[r2SCAN+rVV10] InGa₃Al₂N₆(10-10) (space group P31m), 4.8 Å thick: valence band maximum below the vacuum level = 5.9 eV
[PBEsol] ordered In₀.₂₅Ga₀.₂₅Al₀.₅P (space group I-4), Ge_Al (site 2 of 2), 1 out of 10: substitutional energy = 2.0 eV
[SCAN+rVV10] Al₂Ga₄P₅As (space group P1) (remark: doubtful: it includes the strain energy of another functional's geometry): mixing enthalpy with respect to C2 Ga₆P₅As and C2 Al₆P₅As = 5.225 meV/atom
[PBEsol] Cs₂PbBrI₃(010) (space group Immm), 9.3 Å thick: theoretical electronic band gap = 2.1 eV
[r²SCAN] Fe8Pt2NiPd (space group C2/m): net spin moment = 2.1 μ_B/atom
[MS1] AlB2-type scandium diboride, Lu_Sc, 1 out of 18: N(E) within ~0.4 eV of E_F = 0.275 states/eV per atom
[PBEsol] Na2Li2RuO4 (space group C2/m) (remark: not the ground state): maximum spin magnetic moment on a single atom = 1.180 μ_B
[PBEsol] ordered CdS₀.₄Se₀.₆ (space group C2), neutral S_Se (site 2 of 2), supercell size: 40 atoms: theoretical widest band gap in the vicinity of the Fermi level = 0.676 eV, theoretical E_gap (HOMO-LUMO) = 0.676 eV
[PBEsol] KRb₄AuO₂Te (space group P4/mmm): ΔE_f = -1.0 eV per atom
[B3LYP] ordered ZnS₀.₂₅Se₀.₇₅ (space group Amm2): theoretical widest band gap in the vicinity of the Fermi level = 2.761 eV, theoretical E_gap (HOMO-LUMO) = 2.761 eV
[PBEsol+SOC] TiNbMnRu (space group P4mm): N(E) within ~0.2 eV of E_F = 0.318 states/eV per atom
[PBEsol] V3Mn2Fe (space group P4/mmm), (110) surface, 8.0 Å film: surface energy = 3.2 J m-2